formula  symmetry  theory  result
Cu₂BeSiS₄  I4̄2m  r²SCAN  dE_g/dT due to thermal expansion at 300 K 0.04 meV/K; band gap shift due to zero-point lattice expansion 9 meV; ΔE_g(300 K) from thermal expansion (incl. zero-point) 16 meV
wurtzite-stannite Cu₂HgGeS₄  Pmn2₁  r²SCAN  bandgap temperature coefficient dE_g/dT at 300 K -0.16 meV/K; zero-point renormalization of the band gap -66 meV; total bandgap shift (zero-point + thermal) at 300 K -88 meV; change in band gap from 0 to 300 K -22 meV; orientationally averaged clamped-ion permittivity 9.70
chalcopyrite MgSiP2  I-42d  r²SCAN  dE_g/dT due to thermal expansion at 300 K -0.03 meV/K; band gap shift due to zero-point lattice expansion 4 meV; ΔE_g(300 K) from thermal expansion (incl. zero-point) -3 meV
Cu₂BeSnS₄  I4̄2m  r²SCAN  phonon-induced slope of E_g(T) at 300 K without thermal expansion -0.12 meV/K; zero-point vibrational correction to the bandgap without lattice expansion -56 meV; electron-phonon renormalization of the band gap at 300 K (fixed lattice) -71 meV
alpha-AlF₃  R3̄c  r²SCAN  phonon-induced slope of E_g(T) at 300 K without thermal expansion -1.05 meV/K; zero-point vibrational correction to the bandgap without lattice expansion -967 meV; electron-phonon renormalization of the band gap at 300 K (fixed lattice) -1124 meV
IrSbTe  P2₁3  r²SCAN  bandgap temperature coefficient dE_g/dT at 300 K -0.27 meV/K; zero-point renormalization of the band gap -38 meV; total bandgap shift (zero-point + thermal) at 300 K -96 meV; change in band gap from 0 to 300 K -58 meV; orientationally averaged clamped-ion permittivity 17.80
Fe3Al2Si3  P-1  r²SCAN  bandgap temperature coefficient dE_g/dT at 300 K -0.27 meV/K; zero-point renormalization of the band gap -79 meV; total bandgap shift (zero-point + thermal) at 300 K -125 meV; change in band gap from 0 to 300 K -46 meV; orientationally averaged clamped-ion permittivity 23.80
InAl₃P₄  P4̄3m  r²SCAN  phonon-induced slope of E_g(T) at 300 K without thermal expansion -0.36 meV/K; zero-point vibrational correction to the bandgap without lattice expansion -93 meV; electron-phonon renormalization of the band gap at 300 K (fixed lattice) -162 meV
Mg₂InNbO₆  R3  r²SCAN  bandgap temperature coefficient dE_g/dT at 300 K -0.69 meV/K; zero-point renormalization of the band gap -569 meV; total bandgap shift (zero-point + thermal) at 300 K -666 meV; change in band gap from 0 to 300 K -97 meV; orientationally averaged clamped-ion permittivity 4.20
CdTe  -  r²SCAN  dE_g/dT due to thermal expansion at 300 K -0.06 meV/K; band gap shift due to zero-point lattice expansion -10 meV; ΔE_g(300 K) from thermal expansion (incl. zero-point) -21 meV
Mg₂FeH₆  Fm3̄m  r²SCAN  bandgap temperature coefficient dE_g/dT at 300 K -0.61 meV/K; zero-point renormalization of the band gap -521 meV; total bandgap shift (zero-point + thermal) at 300 K -613 meV; change in band gap from 0 to 300 K -92 meV; orientationally averaged clamped-ion permittivity 4.80
B-type Y₂O₃  -  r²SCAN  phonon-induced slope of E_g(T) at 300 K without thermal expansion -0.69 meV/K; zero-point vibrational correction to the bandgap without lattice expansion -530 meV; electron-phonon renormalization of the band gap at 300 K (fixed lattice) -630 meV